DFT-LDA run on In3PAsSb (P-4m2), neutral P vacancy (site 1 of 2), 24-atom cell (remark: doubtful) finished: net spin moment of the cell = 0.000 μB, largest spin moment on one atom = 0.000 μB
DFT-LDA run on K2Li2SSe (P4mm), neutral missing potassium atom (VK) (14-fold site), 24-atom cell (remark: doubtful) finished: net spin moment of the cell = 0.398 μB, largest spin moment on one atom = 0.031 μB